compound; symmetry; functional; remark; energy of mixing from Zr2SSe3 and Ge2SSe3 in the P-1 structure [meV/atom]
triclinic ZrGeSSe3; P1, no. 1; DFT-LDA; doubtful: it includes the strain energy of another functional's geometry; 60.55